Computed values

Within ωB97M(2) with measured sublimation enthalpies, the reaction Ir(C2H4)2(acac)(g) → Ir(s) + 2 C2H4(g) + 3/2 C2H2(g) + 2 CO(g) + 2 H2(g) (acac: acetylacetonate) (remark: the same calculation in ωB97M-V missed its lab check) is found to have a reaction enthalpy at 298 K of 5.62 eV.
Within ωB97M-V with measured sublimation enthalpies, the reaction Ru(PhEt)(chd)(g) + 14 O2(g) → Ru(s) + 14 CO2(g) + 9 H2(g) (PhEt: ethylbenzene, chd: 1,3-cyclohexadiene) (remark: this method missed its lab check) is found to have a reaction enthalpy at 298 K of -57.96 eV.
the reaction Mo(CH2CHCH2)4(g) + 12 H2O(g) → Mo(s) + 12 CO(g) + 22 H2(g) was studied in CCSD(T) with measured sublimation enthalpies, where its reaction enthalpy at 298 K equals 12.96 eV.
Within ωB97M(2) with measured sublimation enthalpies, the reaction Rh(cod)Cp(g) + 13 HCOOH(g) → Rh(s) + 26 CO(g) + 43/2 H2(g) (cod: 1,5-cyclooctadiene) (remark: the same calculation in ωB97M-V missed its lab check) is found to have a reaction enthalpy at 298 K of 19.74 eV.
the reaction Ni(tmeda)Cl2(g) + 5 SiH2I2(g) → NiSi2(s) + tmeda(g) + 1/2 SiCl4(g) + 5/2 SiI4(g) + 5 H2(g) (tmeda: tetramethylethylenediamine) was studied in ωB97M-V with measured sublimation enthalpies and rev-vdW-DF2's formation energy of the solid (remark: this method missed its lab check), where its reaction enthalpy at 298 K equals -1.65 eV.